First-principles data

W₂CuLi₂O₈ in P1̄, element: O, face: (0 1 0)
functional: r²SCAN+U
surface oxygen vacancy formation energy: 2.38 eV

CaTiMoAs₃O₁₂ in R3c
functional: r²SCAN+U
cell volume per atom: 15 Å^3/atom

Li₃SbS₄ in Pmn2₁
functional: r2SCAN meta-GGA
single-particle level of the hole polaron measured from the VBM: 1.23 eV
self-trapping energy for holes: 0.28 eV

Ta₂Te in P4/nmm
functional: optB86b-vdW
exfoliation energy: 33.3 meV/Å²